* chalcopyrite silver gallium ditelluride, (001)-plane biaxial strain: +1%: HSE06 electron effective mass 0.10 m0
* SnSc2Se4 (space group R-3m): OFR2 electron effective mass 1.09 m0